1. tetragonal AlHfNbO₆(100) surface [P4₂nm], 7.0 Å slab: HSE06 calculated direct gap E_g,dir 4.116 eV
2. Ag3TeSeS2F [Cm]: PBEsol average electron effective mass 0.43 m₀